{"formula": "hydroxylated wurtzite ZnO(10-10) with 3.0 on-top OH, 3.0 μ-OH and 3.0 H2O per square nanometre", "case": "Zr atom (in Cl3Zr; bonded to 3 Cl, and to 3 O of the surface) of the adsorbed product of the step O-H* + ZrCl4 → O-ZrCl3* + HCl, coverage 0.75 per nm²", "xc": "r2SCAN ΔSCF on r2SCAN+rVV10 geometries", "remark": "not checked against measurements; the product may have lower forms; less sure for a transition metal in a compound", "initial-state contribution to the Zr 3d5/2 core-level shift relative to Zr bonded to 4 Cl in gas-phase ZrCl4 [eV]": -1.30}